With HSE06 ΔSCF on r2SCAN+rVV10 geometries, we obtain for a surface O atom (bonded to 2 H and Zn; donating 2 H bonds to O; 0.6 Å above the adsorbate-free surface's top heavy atom) beside reacted SiMe3Cl (split into C3H9Si (on O) and Cl (on Zn)) on hydroxylated wz-ZnO(0001) (5.6 μ-OH nm⁻²) (coverage 0.92 × 10¹⁴ cm⁻²) (remark: its lab check passed, but had no case like this; the slab has an unscreened polarization field; the slab's own field lowers the top's lines by roughly 0.2 eV against the substrate's; other products may be lower) an O 1s binding energy (referenced to the vacuum level of the adsorbate-free surface, calibrated to one measured line) of 535.51 eV and a ΔBE(O 1s) vs. the substrate peak of 2.39 eV.

Calculations on IrF6⁻(g) → IrF5(g) + F⁻(g) with ωB97M-V//ωB97X-D3(BJ) (remark: not checked against measurements; includes a large, rough spin-orbit shift) yield a dissociation energy (T = 0 K) of 5.54 eV.

Calculations on an Ni atom inserted into amorphous Si3N4 (EF = Eg/2 above the VBM) with PBEsol on r2SCAN geometries (remark: not checked against measurements; a learned potential made the glass; the guest binds to a flaw of the glass in some cells; this method may prefer other sites) yield an equilibrium charge state of 0.00 e.

With r2SCAN+rVV10, we obtain for a 3-atom Ru cluster on bare Si0.5Ge0.5(100), with buckled dimers (p(2×2)) (putative global minimum, including any reaction with the surface) (remark: may include a change of the surface itself; an atom lies within the surface; it reacts with the surface, and a lower structure may well be missing) a shortest Ru-Ru distance in the cluster of 2.91 Å, a minimum distance to surface Si atoms of 2.30 Å, a ms of the cluster (Hirshfeld, net) of 0.0 Bohr magnetons and an energy to detach the cluster from the support with its shape held frozen (positive if bound) of 15.38 eV.

With RPBE//r2SCAN+rVV10, we obtain for the etch step (*Si)3Si• + CHF3(g) → (*Si)3SiF + CHF2(g) (the dangling bond taking F from CHF3) on Si(111) with one F on each top Si atom (1.15 nm² supercell) (remark: r2SCAN+rVV10 missed its lab check on barriers; semilocal DFT tends to lower or remove radicals' barriers) an E(TS) − E(adsorbed state) of 0.82 eV, a TS energy relative to separated reactants of 0.93 eV, an Ea,rev (from an intermediate) of 0.94 eV and an overall barrier including desorption (largest rise from any state to a later one) of 0.93 eV.

Calculations on a Ga atom (bonded to 4 O; 3.52 Å from the defect) at interstitial H (charge -1; as H on metal; nearest metals Zn at 1.7 Å, In at 2.0 Å, Ga at 2.4 Å, Zn at 3.0 Å and Ga at 3.1 Å) in non-crystalline InGaZnO4 formed by cooling at 3 kelvin per picosecond with LAK on r2SCAN geometries (remark: such values missed their lab check; a learned potential made the glass; usually not the lowest form at this charge) yield a ⁷¹Ga NMR quadrupolar coupling parameter C_Q of 15.8 MHz.

Calculations on the gas-phase reaction Te(NiPr2)2 → TeH(NiPr2) + iPrN=CMe2 with r2SCAN-D4//PBE0-D3(BJ) (remark: not checked against measurements; the program warned about an electronic state) yield a single-step enthalpy barrier at 298 K of 143.2 kJ/mol.

With transition-state theory on rev-vdW-DF2//r2SCAN+rVV10, we obtain for the reaction O-H* + Ru(PhEt)(Et-chd) → O-Ru(PhEt)(Et-chd·H)* (Ru(PhEt)(Et-chd) = (1-ethyl-1,4-cyclohexadiene)(ethylbenzene)ruthenium) at a full inhibitor layer of acetic acid (bound by AcOH + OH* → C2H3O2* + H2O; 0.7 per nm²) on methylated amorphous SiO2 as a model for SiOCH, with 2.8 Si–CH3 nm⁻² and 1.4 OH nm⁻² (surface cell area 1.45 nm², p = 10 Pa) (remark: not checked against measurements; crowded by its periodic images; one patch of a glass that a learned potential made; the product can fall back, so it assumes a further step that takes 1 s; the slab may have a lower form; with estimated vibrations) a log10 of the net rate per site in s⁻¹ at 150 °C, for this reaction in the absence of competing ones of -21.1, a log10 of the net rate per site in s⁻¹ at 250 °C, for this reaction in the absence of competing ones of -20.2 and a log10 of the net rate per site in s⁻¹ at 350 °C, for this reaction in the absence of competing ones of -19.5.

Calculations on adsorbed InCl3 on bare Cu(111) (not dissociated, surface concentration 1.14E14 cm-2) with r2SCAN+rVV10 (remark: at best metastable, as a reacted form is lower in r2SCAN+rVV10) yield a net Bader charge of the adsorbate of -0.56 e and a Δφ upon adsorption of 0.44 eV.

With harmonic transition-state theory on optB88-vdW//rev-vdW-DF2, we obtain for the reaction HCHO* → HCO* + H* on Mo(111) (remark: the same calculation in rev-vdW-DF2 missed its lab check on barriers) a log10(kf/s⁻¹) at 200 °C of 8.3, a log10(kf/s⁻¹) at 300 °C of 9.2, a log10(kf/s⁻¹) at 400 °C of 9.8, a log10 of the reverse rate constant in s⁻¹ at 300 °C, per site at unit coverages of 8.4 and a log10 of the reactive uptake coefficient per gas-surface collision at T = 300 °C of 0.0.

With RPBE//PBE0-D3(BJ), we obtain for the gas-phase reaction cyclo[CH2CHCHCH2CHCHCHCH] → cyclo[CCCH2CHCHCH2CHCH] + H2 (remark: not checked against measurements) a reaction enthalpy at 298 K of 200.4 kJ/mol.

With r2SCAN+rVV10, we obtain for a single Ag atom adsorbed on clean TiN(100) (remark: this method missed its lab check on metal adatoms; the program warned about an electronic state) an adatom adsorption energy E_ads (gas-phase atom as zero, negative if bound) of -1.540 eV.